- free-standing HfO2 slab (parent phase: monoclinic P21/c, orientation: (001), cation layers: 6), NH-for-O exchange at a coverage of 2 per 26 Å² on each surface: PBEsol on r2SCAN+rVV10 geometries (remark: not checked against measurements; sensitive to the arrangement of H) absolute vacuum-level difference between the two surfaces 0.00 eV
- H-capped silicon (100)-(2×1) surface, one H on each atom of the dimers, reaction Si-H* + Si2H6 → Si-SiH3* + SiH4, lateral cell area: 1.18 nm²: r2SCAN+rVV10 (remark: this method missed its lab check on barriers) reaction barrier from the adsorbed state 2.17 eV, saddle-point energy relative to the isolated reactants 1.83 eV
- 2H-molybdenum(IV) sulfide, N–N defect pair (N_S–N_S), 2H polytype, at the measured lattice, charge 0, atom: N with 1 N at 1.53 Å and 3 Mo at 2.03 Å, part of the defect: PBEsol ΔSCF on r2SCAN geometries (remark: such values missed their lab check) N 1s core-level shift with respect to N_S in the -1 charge state 2.52 eV
- non-crystalline Si3N4 with 4.3 surface NH2 and 4.3 surface NH per square nanometer, reaction N-H* + MoO2Cl2 → N-MoO2Cl* + HCl at a full inhibitor layer of 1,2-ethanedithiol (bound by ethanedithiol + NH2* → C2H5S2* + NH3; 3.4 per nm²), lateral cell area: 1.16 nm²: r2SCAN+rVV10 (remark: one patch of a glass that a learned potential made; the reference layer relaxed to a lower form; the slab has a lower form) Bader partial charge on the reacting N atom in the transition-state structure -1.96 e, Bader partial charge on the reacting H atom in the transition-state structure 0.42 e, Bader partial charge on the reacting Mo atom in the transition-state structure 2.50 e, Bader partial charge on the reacting Cl atom in the transition-state structure -0.55 e
- oxygen vacancy in amorphous Ga–Zn–O (Ga:Zn = 5:1), mean across samples, EF at CBM, reservoir ½O2: r2SCAN meta-GGA (remark: a learned potential made the glass; not checked against measurements) formation energy at the most stable site in charge state +2 3.15 eV, formation energy at the most stable site in charge state 0 2.93 eV
- parallel bilayer of Bi2Se3 on InSe in AbbA AbCaB stacking, stacking listed bottom to top, anions in uppercase, layers strained to a common in-plane lattice constant: optB86b-vdW (remark: not checked against measurements) Δφ (electrostatic potential in vacuum, above minus below) -25.4 mV
- molybdenum (No. 229), He interstitial at the 1/2⟨111⟩ screw dislocation, 1/2⟨111⟩ dislocation, line along ⟨111⟩, one defect every 8.1 Å along the dislocation: RPBE on PBEsol geometries (remark: the same calculation in r2SCAN missed its lab check in other metals) defect–dislocation binding energy, positive for attraction 1.16 eV
- O vacancy in the near-interface region of a SiO2/Si3N4 heterostructure, z = 4.1 Å into a-SiO2 (z = 0 at interface 2), bonding neighbors: 2 Si, EF = 0 at the a-Si3N4 VBM, O2 molecules as chemical potential reference: r2SCAN meta-GGA (remark: one site in one model; not checked against measurements) formation energy, charge state +1 5.26 eV, formation energy, charge state 0 6.65 eV
- α-cristobalite SiO2(101) with NH2 at an areal density of 4.9 × 10¹⁴ cm⁻², reaction N-H* + SiCl4 → N-SiCl3* + HCl (first ligand exchange), periodic cell with a 1.63 nm² cross section: r2SCAN+rVV10 (remark: the surface is metastable, as it has a lower form) position of the slab's highest filled level on the vacuum scale prior to the reaction step -5.93 eV, pre-reaction slab LUMO (vs. vacuum) -0.50 eV, slab HOMO energy vs. vacuum after reaction (any gas-phase product removed) -6.29 eV, vacuum-aligned lowest empty level of the slab after reaction and purge of any gaseous product -0.99 eV
- tungsten silicide (No. 139), randomly located silicon vacancy defects (V_Si), concentration 9% on the silicon sublattice, 5.8 per 100 sites overall, frozen ions, orientationally averaged: r2SCAN + Kubo-Greenwood on PBEsol geometries (remark: not checked against measurements; the host has few or slow carriers, so it may be off severalfold) ρ0 160 μΩ cm, ratio of residual resistivity ρ0 to defect content 27 μΩ cm per % of sites
- gaseous Cu(dmap), name: (1-dimethylamino-2-propoxo)copper: PBE0-D3(BJ)//ωB97X-D3(BJ) (remark: not checked against measurements; the double hybrid and the other functionals disagree) ionization energy without geometry relaxation 7.04 eV
- amorphous 1:3:6 indium-gallium-zinc oxide, O atom (neighbours Ga at 1.82 Å (which has 3 O), Zn at 1.97 Å (5 O), In at 2.04 Å (5 O); 3.41 Å from the defect) at an O vacancy holding one H (charge 0; as H on metal; the missing O was bonded to 1 In, 2 Ga and 1 Zn; nearest metals Ga at 1.7 Å, Ga at 1.9 Å, Zn at 1.9 Å, In at 2.6 Å and Ga at 3.2 Å): r2SCAN meta-GGA (remark: not checked against measurements; a learned potential made the glass; this form is never the stable one in HSE06) ¹⁷O isotropic hyperfine coupling constant -27.4 MHz, principal value of A(¹⁷O) with the smallest magnitude -15.4 MHz, ¹⁷O hyperfine principal value (intermediate in magnitude) -15.8 MHz, largest-magnitude ¹⁷O A-tensor principal component -51.0 MHz
- gas-phase dissociation CH2NHMe → MeN=CH2 + H, parent molecule: methylaminomethyl radical: r2SCAN-D4//ωB97X-D3(BJ) (remark: not checked against measurements) dissociation energy at 0 K 1.65 eV
- gaseous SiMe2(OH), name: hydroxodimethylsilicon: ωB97M-V//ωB97X-D3(BJ) (remark: not checked against measurements) ionization energy without geometry relaxation 7.22 eV, first adiabatic ionization energy 6.02 eV, electron affinity (vertical) 0.35 eV, adiabatic electron affinity 1.00 eV, anion VDE 1.55 eV
- isolated neutral P–K atom pair, lowest-energy state found, classical scattering from the repulsive branch, K incident on P at rest, as a function of laboratory energy: scalar-relativistic r2SCAN (remark: not checked against measurements) nuclear stopping cross-section Sn(E) at E = 226 eV 377 eV Å², nuclear stopping cross-section Sn(E) at E = 679 eV 638 eV Å², nuclear stopping cross-section Sn(E) at E = 2262 eV 909 eV Å², nuclear stopping cross-section Sn(E) at E = 6787 eV 1180 eV Å²
- AlN (0001) face bearing NH3 on one in four first-layer Al atoms and NH2 on all the others, once Br has displaced 6.0 NH2/nm², lateral cell area of 1.00 nm²: HSE06//r2SCAN+rVV10 (remark: a rebuilt layer, which a real surface needn't reach; the polar slab has an unscreened field) shift of the vacuum level from the unmodified surface, relative to the potential deep in the slab 1.62 eV
- α-germanium(II) telluride (No. 160), Cl interstitial (Cl_i): r2SCAN+rVV10 with HSE06 band edges (remark: a lower state may be missing; this method missed its lab check) max. stable charge state q 0.00 e
- Zn/Ru(0001) surface alloy with 0.25 ML Zn in the top layer: DFT (PBEsol) (remark: the added element's arrangement is assumed) εd − EF of surface-layer Ru -1.44 eV, εd − EF of surface-layer Zn -6.53 eV
- Ga–N bond cleavage in GaCl2(H2O)-NH2 (a cluster model of GaN) by OH⁻ in aqueous solution, 3 additional explicit water molecules, 1 M etchant, hydrolysis: LC-ωPBE-D3(BJ)/SMD//B3LYP-D4 (remark: this method missed its lab check; the change with temperature is unreliable; the metal has fewer neighbors than in many solids, so may react far more easily than its film; the metal may hold too few waters; ωB97M-V's barriers on metals are below measured ones) log10(k_Eyring/s⁻¹) per bond at 80 °C with 1 mol/L etchant 8.8
- titanium diarsenide (No. 58), crystal structure from r2SCAN, cell edges c, a, b in order of increasing length: LAK + Boltzmann transport with a constant relaxation time (remark: the same calculation in r2SCAN missed its lab check on Hall coefficients for a constant mean free path; so anisotropic that a polycrystal's value can lie far from the mean) 295 K ordinary Hall coeff. (low field, B along a, − for electrons, + for holes) -21.5 ×10⁻¹⁰ m³/C, initial slope dρ_H/dB of the ordinary Hall resistivity for B ∥ b at 295 K (negative if electron-like) -2.34 ×10⁻¹⁰ m³/C, ordinary Hall coefficient R0 in the low-field limit (T = 295 K, H ∥ c, negative for electrons) -48.2 ×10⁻¹⁰ m³/C, ordinary RH at 295 K (low-field limit, directional average, negative if electron-like) -24.0 ×10⁻¹⁰ m³/C
- rock-salt HfC (Fm-3m): optB88-vdW//rev-vdW-DF2 (remark: not checked against measurements) Gibbs free energy of formation at 200 °C (harmonic approximation) -1.028 eV/atom, Gibbs free energy of formation at 300 °C (harmonic approximation) -1.024 eV/atom, Gibbs free energy of formation at 400 °C (harmonic approximation) -1.021 eV/atom
- CH2NH adsorbed on Si-terminated IrSi(011) (axes b < a < c): detailed balance with unit sticking on r2SCAN+rVV10//rev-vdW-DF2 (remark: the same calculation in rev-vdW-DF2 missed its lab check on binding energies) common logarithm of the desorption rate coefficient k_des in s⁻¹ at 200 °C -2.1, common logarithm of the desorption rate coefficient k_des in s⁻¹ at 300 °C 1.4, common logarithm of the desorption rate coefficient k_des in s⁻¹ at 400 °C 3.8
- amorphous InGaZnO4 (cooled at 3 K/ps), O atom (neighbours Ga at 1.80 Å (which has 4 O), Zn at 1.94 Å (4 O), Zn at 1.99 Å (5 O); 3.3 Å from the defect) at an O vacancy (charge 0; the missing O was bonded to 2 In, 1 Ga and 1 Zn; nearest metals Ga at 1.5 Å, Zn at 1.8 Å, In at 2.0 Å, In at 2.5 Å and Zn at 3.3 Å): HSE06 on r2SCAN geometries (remark: such values missed their lab check; a learned potential made the glass) ¹⁷O C_Q -5.09 MHz, EFG asymmetry parameter η 0.46
- 2×1-reconstructed Ge(100) slab with both atoms of every dimer singly H-terminated, adsorbed product of the step Ge-H* + Hf(NEtMe)4 → Ge-Hf(NEtMe)3* + HNEtMe, θ = 0.78 nm⁻²: r2SCAN on r2SCAN+rVV10 geometries (remark: the product may have lower forms) vacuum level with the adsorbate relative to that of the adsorbate-free surface -0.83 eV